Task: estimate the revPBE result for the (100) surface of matlockite-type SrFBr [P4/nmm] (10.5 Å film).
Answer: electron affinity 1.41 eV

Q: What does DFT (r2SCAN) give for a (100)-oriented Ruddlesden–Popper LiLaTiO4 surface (film 3.8 angstroms in thickness)?
A: The electron affinity is 2.10 eV.

Task: estimate the DFT (PBE) result for the (100) surface of CdHg4Se5 [I-4m2] (8.9 Å film).
Answer: electron affinity 4.77 eV

Q: What does DFT (LDA) give for a (100)-oriented polar orthorhombic ZrO2 surface (film 5.3 angstroms in thickness)?
A: The electron affinity is 4.00 eV.
In the lab, ZrO2 (phase not stated) shows an electron affinity of 2.07 eV.

Q: What does RPBE give for a (001)-oriented α-PbO2-type GeO2 surface (film 4.8 angstroms in thickness)?
A: The electron affinity is 4.59 eV.

Q: What does PBE+D3(BJ) give for a sheet of MnS2 [P-1] (1 layer)?
A: The electron affinity is 5.08 eV.

Task: estimate the BLYP result for a (11-20)-oriented InAl2N3 surface [P3m1] (film 9.8 angstroms in thickness).
Answer: electron affinity 3.89 eV

Q: What does PBE+D3(BJ) give for a sheet of Zr2TiSSe5 [Cm] (1 layer)?
A: The electron affinity is 5.32 eV.

Task: estimate the LAK result for a (001)-oriented BiAsO4 surface [I41/a] (film 11.6 angstroms in thickness).
Answer: electron affinity 4.34 eV

Q: What does optB88-vdW give for a 2D sheet of BN [Fmm2] (N = 2 layers)?
A: The electron affinity is 1.87 eV.
Measurements on BN (cubic, F-43m) find an electron affinity of -0.3 eV.

Task: estimate the HSE06@PBE result for a (110)-oriented B3 AlP surface (film 5.8 angstroms in thickness).
Answer: electron affinity 4.94 eV

Task: estimate the DFT (PBE) result for the (100) surface of Pb4SnSe5 [I4/mmm] (4.4 Å film).
Answer: electron affinity 3.32 eV

Task: estimate the DFT (PBE) result for the (11-20) surface of In5NP2As2 [R3m] (4.2 Å film).
Answer: electron affinity 3.82 eV

Q: What does PBE+D3(BJ) give for a 2D sheet of SnPt2Se6 [C2/m] (1L nanosheet)?
A: The electron affinity is 4.40 eV.

Task: estimate the DFT (PBE) result for the (111) surface of α-Sn [Fd-3m] (11.3 Å film, hydrogen-capped).
Answer: electron affinity 4.33 eV

Task: estimate the DFT (PBE) result for a (11-20)-oriented InGaAlAs3 surface [P3m1] (film 8.2 angstroms in thickness).
Answer: electron affinity 3.78 eV